{"formula": "Pt4Zn3Al", "sg": "C2/m", "xc": "DFT-r2SCAN", "remark": "doubtful", "near-Fermi-level density of states (DOS, window half-width ≈ 0.4 eV) [states/eV per atom]": 0.184}
{"formula": "MgScRh4", "sg": "F-43m", "case": "Cd substituting for Mg, 1 in 4", "xc": "DFT (LDA)", "near-Fermi-level density of states (DOS, window half-width ≈ 0.4 eV) [states/eV per atom]": 0.923}
{"formula": "Zr-Zn-Cu compound Zr₈Zn₇Cu", "sg": "I4/mmm, no. 139", "case": "closely spaced impurity pair", "xc": "HISS", "near-Fermi-level density of states (DOS, window half-width ≈ 0.4 eV) [states/eV per atom]": 0.443}
{"formula": "Au₈Ga₂Sb (gold gallium antimonide)", "sg": "C2/m, no. 12", "xc": "DFT-PBEsol", "remark": "doubtful: the k-mesh, or the interpolation on it, may be too coarse", "near-Fermi-level density of states (DOS, window half-width ≈ 0.4 eV) [states/eV per atom]": 0.311}
{"formula": "Pt6AgIn", "sg": "P4/mmm", "case": "neutral In vacancy, 32-atom cell", "xc": "DFT-r2SCAN", "near-Fermi-level density of states (DOS, window half-width ≈ 0.4 eV) [states/eV per atom]": 0.799}
{"formula": "Co7NiCu4", "sg": "P3m1", "case": "Pt substituting for Co (site 5 of 7), 14.3% Pt", "xc": "AM05", "near-Fermi-level density of states (DOS, window half-width ≈ 0.4 eV) [states/eV per atom]": 0.886, "spin polarization near the Fermi level [%]": -46.94, "total spin moment ms of the cell [Bohr magnetons]": 10.13, "maximum spin magnetic moment on a single atom [Bohr magnetons]": 1.693}
{"formula": "Nb2W2Se5Te3", "sg": "P1", "case": "P substituting for Te (site 3 of 3), 1 in 6", "xc": "SCAN+rVV10", "near-Fermi-level density of states (DOS, window half-width ≈ 0.4 eV) [states/eV per atom]": 0.487}
{"formula": "Ir₂AuSi₂ (iridium gold silicide)", "sg": "I4/mmm, no. 139", "case": "As replacing Si (AsSi), on 1 of 18 sublattice sites", "xc": "DFT-HSE06", "near-Fermi-level density of states (DOS, window half-width ≈ 0.4 eV) [states/eV per atom]": 0.148}